DFT results

HSE06 on r2SCAN+rVV10 geometries gives wurtzite AlN with O on 6.25% of the anion sites and compensating vacancies on 2.08% of the cation sites ((0001) film at +1% biaxial strain, Al47N45O3 cell) (remark: this method missed its lab check) a calculated Eg (counting any defect levels) of 4.52 eV.
rev-vdW-DF2 gives a 5-layer WS₂ slab with the stacking sequence AbA-CaC-AcA-CaC-AbA (stacking notation starts at the bottom, capitals mark anions) (remark: not checked against measurements) a calculated Eg of 1.06 eV.